{"compound": "Zr₃NiPtAuAl₃", "space_group": "No. 174", "method": "r²SCAN", "zirconium electric field gradient (V_zz) [×10²¹ V/m²]": 6.45, "zirconium electric field gradient (EFG) asymmetry parameter": 0.89, "absolute value of the nuclear quadrupole coupling constant of zirconium [MHz]": 27.4, "highest Zr NQR frequency [MHz]": 7.39, "nickel electric field gradient (V_zz) [×10²¹ V/m²]": -2.50, "nickel electric field gradient (EFG) asymmetry parameter": 0.00}
{"compound": "Fr2OsBr6", "space_group": "Fm-3m", "method": "r2SCAN+rVV10", "francium electric field gradient (V_zz) [×10²¹ V/m²]": -3.05, "francium electric field gradient (EFG) asymmetry parameter": 0.06, "bromine electric field gradient (V_zz) [×10²¹ V/m²]": 38.0, "bromine electric field gradient (EFG) asymmetry parameter": 0.20, "absolute value of the nuclear quadrupole coupling constant of bromine [MHz]": 284, "highest Br NQR frequency [MHz]": 143}
{"compound": "KCaRhCl₆", "space_group": "No. 163", "method": "r2SCAN+rVV10", "potassium electric field gradient (V_zz) [×10²¹ V/m²]": -0.73, "potassium electric field gradient (EFG) asymmetry parameter": 0.00, "absolute value of the nuclear quadrupole coupling constant of potassium [MHz]": 1.06, "highest K NQR frequency [MHz]": 0.530, "calcium electric field gradient (V_zz) [×10²¹ V/m²]": 1.58, "calcium electric field gradient (EFG) asymmetry parameter": 0.00}
{"compound": "Mg₄Pt₂GaAl", "space_group": "No. 187", "method": "r²SCAN", "gallium electric field gradient (V_zz) [×10²¹ V/m²]": 14.8, "gallium electric field gradient (EFG) asymmetry parameter": 0.00, "absolute value of the nuclear quadrupole coupling constant of gallium [MHz]": 61.3, "highest Ga NQR frequency [MHz]": 30.6, "aluminum electric field gradient (V_zz) [×10²¹ V/m²]": 5.36, "aluminum electric field gradient (EFG) asymmetry parameter": 0.00}
{"compound": "HfZrIn", "space_group": "No. 107", "method": "r²SCAN", "hafnium electric field gradient (V_zz) [×10²¹ V/m²]": 8.89, "hafnium electric field gradient (EFG) asymmetry parameter": 0.00, "absolute value of the nuclear quadrupole coupling constant of hafnium [MHz]": 724, "highest Hf NQR frequency [MHz]": 155, "zirconium electric field gradient (V_zz) [×10²¹ V/m²]": 3.32, "zirconium electric field gradient (EFG) asymmetry parameter": 0.00}
{"compound": "TlSr₂MnO₅", "space_group": "No. 123", "method": "r2SCAN+U", "thallium electric field gradient (V_zz) [×10²¹ V/m²]": -49.3, "thallium electric field gradient (EFG) asymmetry parameter": 0.00, "strontium electric field gradient (V_zz) [×10²¹ V/m²]": -4.85, "strontium electric field gradient (EFG) asymmetry parameter": 0.00, "absolute value of the nuclear quadrupole coupling constant of strontium [MHz]": 35.8, "highest Sr NQR frequency [MHz]": 5.97}
{"compound": "Ra₂TeSe₂", "space_group": "No. 139", "method": "r2SCAN+rVV10", "radium electric field gradient (V_zz) [×10²¹ V/m²]": 18.3, "radium electric field gradient (EFG) asymmetry parameter": 0.00, "tellurium electric field gradient (V_zz) [×10²¹ V/m²]": 97.7, "tellurium electric field gradient (EFG) asymmetry parameter": 0.00, "selenium electric field gradient (V_zz) [×10²¹ V/m²]": 24.4, "selenium electric field gradient (EFG) asymmetry parameter": 0.00}
{"compound": "Sc₃CoNi", "space_group": "No. 59", "method": "r²SCAN", "cobalt electric field gradient (V_zz) [×10²¹ V/m²]": -0.70, "cobalt electric field gradient (EFG) asymmetry parameter": 0.24, "absolute value of the nuclear quadrupole coupling constant of cobalt [MHz]": 7.15, "highest Co NQR frequency [MHz]": 1.52, "nickel electric field gradient (V_zz) [×10²¹ V/m²]": 0.78, "nickel electric field gradient (EFG) asymmetry parameter": 0.25}